We ran r2SCAN-L on a neutral Mg antisite on the Co site (MgCo) in Mg2CoAl3 intermetallic (P6_3/mmc) (36-atom simulation cell) and found that its density of states within about 0.4 eV of the Fermi level is 0.419 states/eV per atom.

When In5NAsPSb2 (Pm) is calculated with PBEsol, the formation energy is 0.08 eV/atom.

When ordered Mg0.4Hg0.2Zn0.4Se(100) (I-4m2) (6.2 Å slab) is calculated with PET-MAD-S 1.6 (machine-learned potential), the surface energy is 0.47 J/m2.

When Sc6Ga2O (Fm-3m) is calculated with HISS, the density of states within about 0.4 eV of the Fermi level is 0.823 states/eV per atom.

When the (110) surface of Heusler ZrNi2Ga (Fm-3m) (6.4 Å film) is calculated with PBEsol, the surface energy is 1.76 J/m2.

We ran r2SCAN on a neutral vacant La site (VLa) (next to 3 As and 3 Te) in La4AsTe3 (R-3m) (32-atom simulation cell) and found that its density of states within about 0.4 eV of the Fermi level is 0.511 states/eV per atom.

We ran EV93 on Sb replacing Se (SbSe) (next to 2 Mg and 2 Zn) in Mg3Zn3S4Se2 (Cm) (1 in every 6 substituted) and found that its net spin moment of the cell is 0.996 μB and its largest spin moment on one atom is 0.293 μB.

When Os replacing Fe (OsFe) in BaFeAl3 intermetallic (Pm-3m) (1 in every 7 substituted) is calculated with BEEF-vdW, the density of states within about 0.4 eV of the Fermi level is 0.392 states/eV per atom.

When CdGaSbTe(11-20) (R3m) (4.4 Å slab) is calculated with HSE06, the surface energy is 0.28 J/m2.

When Te replacing Br (TeBr) in H4MnO2Br2 (C2/m) (1 in every 8 substituted) is calculated with r2SCAN (remark: not the ground state), the substitution energy is 2.55 eV.

We ran LDA on a (110) film of Sr4Ca3 (about 10 Å thick ({110} on the underlying cubic axes)) and found that its density of states within about 0.2 eV of the Fermi level is 1.230 states/eV per atom.

When a 2D sheet of MgVI4 (magnesium vanadium iodide) (P2/m) (1L) is calculated with r2SCAN+D3(BJ) (remark: doubtful), the mean electron effective mass is 1.05 m_e.

When Ga replacing Al (GaAl) (next to 6 Ag, 7 Al and 1 Y) in YAg5Al7 intermetallic (C2) (1 in every 14 substituted) is calculated with PBEsol, the density of states within about 0.4 eV of the Fermi level is 0.256 states/eV per atom.

When a neutral vacant P site (VP) in Pa3P4 (protactinium phosphide) (I-43d) (supercell size: 28 atoms, chemical potential limit: Pa-rich) is calculated with HSE06 (remark: doubtful: it includes the strain energy of another functional's geometry), the formation energy is 0.85 eV.

We ran rMS-RPBEl on the (100) facet of AuCu5 intermetallic (Cmmm) (3.7 Å slab) and found that its computed band gap is 0.00 eV.

When HfZrCS (R3m) is calculated with MACE-MPA-0 (machine-learned potential), the volume is 15.4 Å³/atom.

We ran HSE06+D3(BJ) on Pb replacing Ag (PbAg) in silver(I) tricyanomethanide (Ima2) (1 in every 4 substituted) and found that its computed widest gap near the Fermi level is 2.773 eV, its computed gap between filled and empty levels is 1.206 eV, its net spin moment of the cell is 1 μB and its largest spin moment on one atom is 0.295 μB.

We ran r2SCAN+D3(BJ) on ordered Hf0.8Zr0.2S0.8Se1.2 (Cm) and found that its formation energy is -1.69 eV/atom.

We ran HSE06 on the (100) facet of FrAgS (francium silver sulfide) (Cmcm) (10.7 Å slab) and found that its electron affinity is 2.05 eV.

We ran WC on NbNiSi (niobium nickel silicide) (Pnma) and found that its volume is 13.3 Å³/atom.

When Fe10CoNi intermetallic (P-1) is calculated with PBEsol (remark: doubtful: it relaxed to a cell whose proportions differ from the given one's by over 8%), the energy of mixing from Fe5Co and Fe5Ni in the C2/m structure is 1.301 meV/atom, the Poisson's ratio (Hill average) is 0.291, the longitudinal speed of sound in a polycrystal is 6.007 km/s, the transverse speed of sound in a polycrystal is 3.263 km/s and the elastic Debye temperature is 486.6 K.

When a neutral vacant Te site (VTe) (next to 6 In) in ordered In0.5Ga0.5S0.25Te0.75 (R3m) (supercell size: 32 atoms, reference: pure elements) is calculated with TM (remark: doubtful: it includes the strain energy of another functional's geometry), the formation energy is 1.66 eV.

When NbW3Co8 (P-4m2) is calculated with HSE06, the density of states within about 0.4 eV of the Fermi level is 0.449 states/eV per atom, the spin polarisation near the Fermi level is -24.28 %, the largest spin moment on one atom is 2.245 μB and the energy of mixing from NbCo2 and WCo2 in the Fd-3m structure is -132.4 meV/atom.

When the (001) facet of NiCu intermetallic (I4_1/amd) (15.7 Å slab) is calculated with r2SCAN, the density of states within about 0.2 eV of the Fermi level is 1.007 states/eV per atom, the spin polarisation near the Fermi level is -60.73 % and the largest spin moment on one atom is 0.650 μB.